DFT results

Q: What does HSE give for the (0 0 1) facet of CoCu2 in P2/m, No. 10 (12.3 Å thin film)?
A: The workfunction is 4.8 eV.

Q: What does GGA-PBEsol give for CsRbBi2O5 in P1, No. 1?
A: The Hill shear modulus is 8.89 GPa, the polycrystalline Young's modulus (Hill) is 23.63 GPa, the highest zone-center phonon frequency of the computed cell is 534.6 1/cm, the ν_VRH is 0.329, the polycrystalline longitudinal sound velocity is 2.448 km/s and the shear sound speed (polycrystalline) is 1.235 km/s.

Task: estimate the GGA-PBEsol result for the (1 1 0) facet of LiCaCoH6 in F-43m, No. 216 (4.7 Å thin film).
Answer: E_vac − E_CBM 2.4 eV

Task: estimate the GGA-PBEsol result for the (1 0 0) facet of Zr2WSi2 in P4/mbm, No. 127 (6.7 Å thin film).
Answer: workfunction 4.0 eV

Q: What does HISS give for the (0 0 1) facet of orthorhombic perovskite yttrium indium oxide (5.5 Å thin film)?
A: The E_vac − E_CBM is 3.2 eV.

Task: estimate the r²SCAN result for P_In^{0} (site 2 of 6) in In6N4PAs in P3m1, No. 156 (supercell size: 36 atoms) (remark: doubtful: the moment doesn't fit the electron count, so bands are partly filled on this k-mesh).
Answer: net spin magnetization integrated over the cell 0.623 μ_B and maximum site-projected spin moment 0.068 μ_B

Q: What does r2SCAN+rVV10 give for a free-standing 2D crystal of CoTeI in C2/m, No. 12 (3L)?
A: The average distance from each atom to its closest neighbor is 2.554 Å, the height difference Δz between the highest and lowest atoms is 15.65 Å and the average spacing between adjacent layers is 6.313 Å.

Task: estimate the r²SCAN result for N substituting for O (site 14 of 15) in Ti8O15 in P-1 (1 in 30).
Answer: density of states within about 0.4 eV of the Fermi energy 0.399 states/eV per atom, spin polarisation near the Fermi level 37.39 %, net spin magnetization integrated over the cell 2.965 μ_B and maximum site-projected spin moment 0.291 μ_B